compound	system	theory	remark	result
amorphous indium-zinc oxide (1:3 In:Zn)	O atom (bonded to 1 In and 3 Zn; 3.56 Å from the defect) at interstitial H (charge -1; as a hydroxyl; nearest metals Zn at 2.5 Å, Zn at 2.6 Å, Zn at 2.7 Å, Zn at 2.7 Å and In at 2.9 Å)	LAK on r²SCAN geometries	such values missed their lab check; a learned potential made the glass; it may ionize in a larger cell; metals trap two of the electrons, and in HSE06 such forms are almost never as stable as charge +1; includes a lasting rearrangement of the glass	¹⁷O quadrupolar coupling constant C_Q 2.34 MHz
amorphous phase of In-Ga-Zn-O with 1:1:2 cation stoichiometry	O atom (bonded to 1 In, 1 Ga and 2 Zn; 3.30 Å from the defect) at an O vacancy (charge 0; the missing O was bonded to 1 Ga and 3 Zn; nearest metals Ga at 1.4 Å, Zn at 1.7 Å, Zn at 1.7 Å, Zn at 2.3 Å and Zn at 3.3 Å)	LAK on r²SCAN geometries	such values missed their lab check; a learned potential made the glass	¹⁷O quadrupolar coupling constant C_Q 2.79 MHz
amorphous phase of In-Ga-Zn-O with 10:1:1 cation stoichiometry	O atom (bonded to 4 In; 3.21 Å from the defect) at an O vacancy holding one H (charge +1; as H on metal; the missing O was bonded to 2 In and 1 Ga; nearest metals Ga at 2.0 Å, In at 2.3 Å, In at 2.7 Å, Zn at 3.7 Å and Ga at 3.8 Å)	LAK on r²SCAN geometries	such values missed their lab check; a learned potential made the glass	¹⁷O quadrupolar coupling constant C_Q 2.49 MHz
amorphous Ga-Zn oxide (Ga:Zn = 2:1)	O atom (bonded to 4 Ga; to 3 Ga without the defect; 3.50 Å from the defect) at an O vacancy holding one H (charge -1; as H on metal; the missing O was bonded to 3 Ga; nearest metals Ga at 1.6 Å, Ga at 1.7 Å, Ga at 2.2 Å, Zn at 3.3 Å and Ga at 3.5 Å)	LAK on r²SCAN geometries	such values missed their lab check; a learned potential made the glass; metals trap two of the electrons	¹⁷O quadrupolar coupling constant C_Q 3.02 MHz
amorphous In-Ga-Zn oxide (In:Ga:Zn = 1:1:4)	O atom (bonded to 1 In, 1 Ga and 1 Zn; to 1 In, 1 Ga and 2 Zn without the defect; 3.20 Å from the defect) at interstitial H (charge -1; as a hydroxyl; nearest metals Zn at 2.3 Å, Zn at 2.5 Å, Zn at 2.5 Å, Zn at 2.6 Å and Ga at 2.9 Å)	HSE06 on r²SCAN geometries	such values missed their lab check; a learned potential made the glass; it may ionize in a larger cell; metals trap two of the electrons, and in HSE06 such forms are almost never as stable as charge +1; includes a lasting rearrangement of the glass	¹⁷O quadrupolar coupling constant C_Q 4.85 MHz
amorphous indium-gallium oxide (1:1 In:Ga)	O atom (bonded to 3 In and 1 Ga; 3.77 Å from the defect) at an O vacancy holding one H (charge -1; as H on metal; the missing O was bonded to 1 In and 2 Ga; nearest metals Ga at 1.6 Å, Ga at 1.6 Å, In at 2.3 Å, In at 3.4 Å and Ga at 3.6 Å)	DFT (r2SCAN)	such values missed their lab check; a learned potential made the glass; metals trap two of the electrons, and in HSE06 such forms are almost never as stable as charge +1	¹⁷O quadrupolar coupling constant C_Q -2.18 MHz; quadrupolar asymmetry parameter ηQ 0.21
amorphous gallium-zinc oxide (1:5 Ga:Zn)	O atom (bonded to 2 Ga and 1 Zn; 3.00 Å from the defect) at an O vacancy (charge 0; the missing O was bonded to 1 Ga and 3 Zn; nearest metals Zn at 1.6 Å, Ga at 1.6 Å, Zn at 2.4 Å, Zn at 2.4 Å and Ga at 3.2 Å)	LAK on r²SCAN geometries	such values missed their lab check; a learned potential made the glass	¹⁷O quadrupolar coupling constant C_Q 5.26 MHz
amorphous-phase Ga2O3	O atom (bonded to 3 Ga at 1.90 to 1.92 Å), pristine, quenched model 7	DFT (r2SCAN)	such values missed their lab check; a learned potential made the glass	¹⁷O quadrupolar coupling constant C_Q 5.57 MHz; quadrupolar asymmetry parameter ηQ 0.22
amorphous phase of In-Ga-Zn-O with 1:4:1 cation stoichiometry	O atom (bonded to 3 Ga; 3.34 Å from the defect) at an O vacancy holding one H (charge +1; as H on metal; the missing O was bonded to 1 In, 1 Ga and 1 Zn; nearest metals Ga at 1.9 Å, In at 2.2 Å, Zn at 2.2 Å, Ga at 3.4 Å and Ga at 3.6 Å)	HSE06 on r²SCAN geometries	such values missed their lab check; a learned potential made the glass	¹⁷O quadrupolar coupling constant C_Q 4.50 MHz
amorphous indium-gallium oxide (1:2 In:Ga)	O atom (bonded to 3 Ga; 2.51 Å from the defect) at an O vacancy with one H 3.6 Å away (charge -1; as H on metal; the missing O was bonded to 1 In and 2 Ga; the metals nearest to the vacant site are In at 1.5 Å, Ga at 1.7 Å, In at 2.5 Å, Ga at 3.0 Å and Ga at 3.3 Å)	LAK on r²SCAN geometries	such values missed their lab check; a learned potential made the glass; metals trap two of the electrons, and in HSE06 such forms are almost never as stable as charge +1	¹⁷O quadrupolar coupling constant C_Q 4.60 MHz
amorphous phase of In-Ga-Zn-O with 3:1:2 cation stoichiometry	O atom (bonded to 1 In, 1 Ga and 2 Zn; 3.29 Å from the defect) at an O vacancy with one H 4.0 Å away (charge -1; as H on metal; the missing O was bonded to 2 In and 2 Zn; the metals nearest to the vacant site are In at 1.3 Å, In at 1.7 Å, In at 2.8 Å, Zn at 3.8 Å and Ga at 3.8 Å)	HSE06 on r²SCAN geometries	such values missed their lab check; a learned potential made the glass; metals trap two of the electrons, and in HSE06 such forms are almost never as stable as charge +1	¹⁷O quadrupolar coupling constant C_Q 2.96 MHz
amorphous indium-gallium oxide (3:1 In:Ga)	O atom (bonded to 2 In and 1 Ga at 1.90 to 2.18 Å) (the higher in coupling of 2 such), pristine, quenched model 8	DFT (r2SCAN)	such values missed their lab check; a learned potential made the glass	¹⁷O quadrupolar coupling constant C_Q 4.80 MHz; quadrupolar asymmetry parameter ηQ 0.67
amorphous gallium-zinc oxide (5:1 Ga:Zn)	O atom (bonded to 2 Ga and 1 Zn at 1.87 to 1.97 Å), pristine, quenched model 3	DFT (r2SCAN)	such values missed their lab check; a learned potential made the glass	¹⁷O quadrupolar coupling constant C_Q 5.83 MHz; quadrupolar asymmetry parameter ηQ 0.34
amorphous indium-zinc oxide (1:1 In:Zn)	O atom (bonded to 4 In; 3.29 Å from the defect) at interstitial H (charge -1; as a hydroxyl; nearest metals Zn at 2.5 Å, Zn at 2.7 Å, In at 2.8 Å, In at 2.8 Å and In at 3.0 Å)	HSE06 on r²SCAN geometries	such values missed their lab check; a learned potential made the glass; it may ionize in a larger cell; metals trap two of the electrons, and in HSE06 such forms are almost never as stable as charge +1	¹⁷O quadrupolar coupling constant C_Q 2.17 MHz
amorphous phase of In-Ga-Zn-O with 2:1:3 cation stoichiometry	O atom (bonded to 1 In and 2 Zn; 2.78 Å from the defect) at an O vacancy (charge +2; the missing O was bonded to 2 Ga and 2 Zn; nearest metals Ga at 2.1 Å, Zn at 2.2 Å, Zn at 2.4 Å, Ga at 2.4 Å and Zn at 3.2 Å)	HSE06 on r²SCAN geometries	such values missed their lab check; a learned potential made the glass	¹⁷O quadrupolar coupling constant C_Q 5.11 MHz
amorphous In-Ga-Zn oxide (In:Ga:Zn = 4:1:1)	O atom (bonded to 3 In and 1 Zn; 2.95 Å from the defect) at interstitial H (charge +1; as a hydroxyl; nearest metals In at 2.5 Å, In at 2.6 Å, In at 2.6 Å, In at 2.7 Å and Ga at 2.8 Å)	LAK on r²SCAN geometries	such values missed their lab check; a learned potential made the glass	¹⁷O quadrupolar coupling constant C_Q -0.44 MHz
amorphous indium-zinc oxide (2:1 In:Zn)	O atom (bonded to 3 In; 3.74 Å from the defect) at interstitial H (charge +1; as a hydroxyl; nearest metals Zn at 2.4 Å, In at 2.6 Å, In at 2.7 Å, In at 2.7 Å and Zn at 3.0 Å)	DFT (r2SCAN)	such values missed their lab check; a learned potential made the glass; includes a lasting rearrangement of the glass	¹⁷O quadrupolar coupling constant C_Q 5.05 MHz; quadrupolar asymmetry parameter ηQ 0.20
amorphous phase of In-Ga-Zn-O with 5:1:6 cation stoichiometry	O atom (bonded to 1 In and 3 Zn; 3.45 Å from the defect) at an O vacancy holding one H (charge -1; as H on metal; the missing O was bonded to 2 In and 1 Ga; nearest metals Ga at 1.6 Å, In at 1.7 Å, In at 2.4 Å, Zn at 3.3 Å and Zn at 3.7 Å)	DFT (r2SCAN)	such values missed their lab check; a learned potential made the glass; it may ionize in a larger cell; metals trap two of the electrons, and in HSE06 such forms are almost never as stable as charge +1	¹⁷O quadrupolar coupling constant C_Q -3.21 MHz; quadrupolar asymmetry parameter ηQ 0.77
amorphous In2O3	O atom (bonded to 3 In; 2.81 Å from the defect) at two interstitial H from a split H2 (charge 0; as one H on metal and a hydroxyl; the metals nearest to either H are In at 1.9 Å, In at 2.1 Å, In at 2.6 Å, In at 2.6 Å and In at 3.1 Å)	HSE06 on r²SCAN geometries	such values missed their lab check; a learned potential made the glass; includes a lasting rearrangement of the glass	¹⁷O quadrupolar coupling constant C_Q 2.90 MHz
amorphous In-Ga oxide (In:Ga = 1:5)	O atom (bonded to 2 In and 1 Ga; 3.48 Å from the defect) at interstitial H (charge +1; as a hydroxyl; nearest metals Ga at 2.3 Å, Ga at 2.5 Å, Ga at 2.7 Å, In at 2.9 Å and In at 3.1 Å)	DFT (r2SCAN)	such values missed their lab check; a learned potential made the glass	¹⁷O quadrupolar coupling constant C_Q 6.21 MHz; quadrupolar asymmetry parameter ηQ 0.50
amorphous indium-zinc oxide (1:5 In:Zn)	O atom (bonded to 1 In and 2 Zn at 1.94 to 2.06 Å), pristine, quenched model 6	DFT (r2SCAN)	such values missed their lab check; a learned potential made the glass	¹⁷O quadrupolar coupling constant C_Q 2.59 MHz; quadrupolar asymmetry parameter ηQ 0.22
amorphous In-Ga-Zn oxide (In:Ga:Zn = 5:1:3)	O atom (bonded to 1 In, 1 Ga and 1 Zn at 1.84 to 2.11 Å), defect-free, quenched sample 5	DFT (r2SCAN)	such values missed their lab check; a learned potential made the glass	¹⁷O quadrupolar coupling constant C_Q 5.45 MHz; quadrupolar asymmetry parameter ηQ 0.31
amorphous indium-zinc oxide (5:1 In:Zn)	O atom (bonded to 3 In and 1 Zn; 3.56 Å from the defect) at two interstitial H from a split H2 (charge 0; as one H on metal and a hydroxyl; the metals nearest to either H are In at 1.8 Å, Zn at 2.3 Å, Zn at 2.4 Å, In at 2.8 Å and In at 2.8 Å)	DFT (r2SCAN)	such values missed their lab check; a learned potential made the glass	¹⁷O quadrupolar coupling constant C_Q 1.37 MHz; quadrupolar asymmetry parameter ηQ 0.58
amorphous phase of In-Ga-Zn-O with 1:3:6 cation stoichiometry	O atom (bonded to 1 Ga and 3 Zn; to 1 Ga and 2 Zn without the defect; 3.35 Å from the defect) at interstitial H (charge +1; as a hydroxyl; nearest metals Zn at 2.3 Å, Zn at 2.4 Å, Zn at 2.5 Å, Zn at 2.6 Å and In at 2.8 Å)	LAK on r²SCAN geometries	such values missed their lab check; a learned potential made the glass; includes a lasting rearrangement of the glass	¹⁷O quadrupolar coupling constant C_Q 2.26 MHz
amorphous In-Ga-Zn oxide (In:Ga:Zn = 3:2:1)	O atom (bonded to 1 Ga and 2 Zn; 3.48 Å from the defect) at an O vacancy holding one H (charge +1; as H on metal; the missing O was bonded to 1 In, 1 Ga and 1 Zn; nearest metals Ga at 1.8 Å, In at 2.1 Å, Zn at 2.3 Å, Ga at 3.1 Å and In at 3.7 Å)	HSE06 on r²SCAN geometries	such values missed their lab check; a learned potential made the glass	¹⁷O quadrupolar coupling constant C_Q 5.14 MHz
amorphous indium-gallium oxide (2:1 In:Ga)	O atom (bonded to 3 In and 1 Ga at 2.03 to 2.65 Å), pristine, quenched model 3	HSE06 on r²SCAN geometries	such values missed their lab check; a learned potential made the glass	¹⁷O quadrupolar coupling constant C_Q 4.42 MHz
amorphous phase of In-Ga-Zn-O with 2:1:2 cation stoichiometry	O atom (bonded to 2 In and 2 Ga at 1.93 to 2.42 Å), pristine, quenched model 7	DFT (r2SCAN)	such values missed their lab check; a learned potential made the glass; the sign means little, as η is near 1	¹⁷O quadrupolar coupling constant C_Q 2.36 MHz; quadrupolar asymmetry parameter ηQ 0.90
amorphous phase of In-Ga-Zn-O with 1:2:1 cation stoichiometry	O atom (bonded to 2 Ga and 1 Zn; 2.90 Å from the defect) at an O vacancy holding one H (charge -1; as H on metal; the missing O was bonded to 1 In, 1 Ga and 1 Zn; nearest metals Zn at 1.7 Å, Ga at 1.9 Å, In at 2.6 Å, Ga at 3.0 Å and Ga at 3.4 Å)	LAK on r²SCAN geometries	such values missed their lab check; a learned potential made the glass; it may ionize in a larger cell; metals trap two of the electrons, and in HSE06 such forms are almost never as stable as charge +1	¹⁷O quadrupolar coupling constant C_Q 4.88 MHz
a-InGaZnO4 (cooling rate 270 K/ps)	O atom (bonded to 1 Ga and 2 Zn; 3.74 Å from the defect) at interstitial H (charge -1; as a hydroxyl; nearest metals Zn at 2.3 Å, Zn at 2.4 Å, In at 3.0 Å, Ga at 3.0 Å and In at 3.0 Å)	LAK on r²SCAN geometries	such values missed their lab check; a learned potential made the glass; metals trap two of the electrons, and in HSE06 such forms are almost never as stable as charge +1	¹⁷O quadrupolar coupling constant C_Q 4.96 MHz
amorphous phase of In-Ga-Zn-O with 1:3:2 cation stoichiometry	O atom (bonded to 1 In, 1 Ga and 1 Zn; 3.76 Å from the defect) at interstitial H (charge +1; as a hydroxyl; nearest metals Ga at 2.4 Å, Zn at 2.6 Å, In at 3.0 Å, Ga at 3.1 Å and Zn at 3.3 Å)	LAK on r²SCAN geometries	such values missed their lab check; a learned potential made the glass	¹⁷O quadrupolar coupling constant C_Q 5.49 MHz
amorphous phase of In-Ga-Zn-O with 2:3:1 cation stoichiometry	O atom (bonded to 1 In and 2 Ga; 3.01 Å from the defect) at an O vacancy (charge +2; the missing O was bonded to 4 In; nearest metals In at 2.2 Å, In at 2.4 Å, In at 2.6 Å, Ga at 2.7 Å and In at 2.8 Å)	DFT (r2SCAN)	such values missed their lab check; a learned potential made the glass	¹⁷O quadrupolar coupling constant C_Q 5.55 MHz; quadrupolar asymmetry parameter ηQ 0.26
amorphous In-Ga-Zn oxide (In:Ga:Zn = 3:1:1)	O atom (neighbours Ga at 1.86 Å (which has 4 O), Zn at 1.92 Å (4 O), In at 2.09 Å (6 O); 2.47 Å from the defect) at an O vacancy holding two H (charge 0; as two H on metals; the missing O was bonded to 1 In and 2 Ga; nearest metals Ga at 2.0 Å, Ga at 2.2 Å, In at 2.7 Å, In at 3.4 Å and In at 3.6 Å)	DFT (r2SCAN)	such values missed their lab check; a learned potential made the glass	¹⁷O quadrupolar coupling constant C_Q 3.93 MHz; quadrupolar asymmetry parameter ηQ 0.54